Simulation summary

- orthorhombic VTiO₄ in Pmma, #51, (110) surface, film 5.3 angstroms in thickness: HSE06 hybrid DFT (remark: doubtful) EA 4.6 eV
- orthorhombic SnSrS₂ in Pmn2₁, #31, (100) surface, film 4.1 angstroms in thickness: HLE17 EA 2.9 eV
- Rb2NaIrBr6 in P-3m1, (10-10) surface, 19.1 Å film: r2SCAN+SOC EA 3.0 eV
- tetragonal SrHN in I4mm, #107, (110) surface, film 15.9 angstroms in thickness: HSE06 hybrid DFT EA 1.0 eV